Computed values

MnPt [Pmma] / optB88-vdW / near-Fermi-level density of states (DOS, window half-width ≈ 0.4 eV) 0.641 states/eV per atom / maximum local spin moment 3.629 μ_B [experiment: MnPt (ordered): ordered moment = 4.3 μB (for Mn, neutron diffraction)]
Be2ZnSSe2 [Cmc2_1] / r2SCAN / average volume per atom 17.9 Å³/atom
HfZr2S2Te4 [Cm], -1.2% biaxial strain in the (001) plane / r2SCAN+D3(BJ) / lattice parameter a 19.86 Å / b-axis length 3.831 Å / unit-cell parameter c 6.630 Å / density ρ 6.160 g/cc / ⟨dNN⟩ 2.684 Å / shortest bond length from Zr to its first coordination sphere 2.534 Å
A15 Mo3Si, under biaxial strain of +3% in the (001) plane / HSE06 / near-Fermi-level density of states (DOS, window half-width ≈ 0.2 eV) 0.370 states/eV per atom